First-principles data

first transition state in GaP hydrolysis in liquid water, modeled as Ga-P bond breaking in the Ga(OH)2(H2O)-PH2 cluster, 6 further explicit waters, in pure water, hydrolysis; at this point: 2 H transfers by B3LYP-D4/C-PCM -> Ga-P distance (bond to the leaving group) 2.374 Å, magnitude of the imaginary frequency 1116 cm-1